β-Si3N4 (P63/m), (0001) surface, 4.4 Å film
functional: HSE06@PBE
electron affinity χ: 4.1 eV
expt.: Si3N4 (amorphous): electron affinity = 2 eV

GaSe, freestanding sheet
functional: revPBE+D3(BJ)
electron affinity χ: 3.5 eV

AgCuAl2O4 (11-20) surface (P-6m2), 5.8 Å film
functional: vdW-DF-cx
electron affinity χ: 3.8 eV

CdBiS2Cl (Pnma), (001) surface, 18.8 Å film
functional: DFT (LDA)
electron affinity χ: 4.4 eV

galena (PbS) (Fm-3m), (110) surface, 4.2 Å film
functional: DFT-PBEsol
electron affinity χ: 3.0 eV
expt.: PbS (Fm-3m): electron affinity = 4.6 eV (300 K)

CdGeO3 (11-20) surface (R-3c), 10.6 Å film
functional: DFT (LDA)
remark: doubtful: the cells may differ in a second way, such as a distortion that only some of them made, so their differences needn't come from the stated change
electron affinity χ: 5.3 eV

ordered HgSe0.8Te0.2 (1 0 0) surface (I-4m2), 8.8 Å film
functional: DFT (r2SCAN)
electron affinity χ: 4.6 eV

CsCNS (1 0 0) surface (Pnma), 4.0 Å film
functional: PBE0@PBE
electron affinity χ: 1.0 eV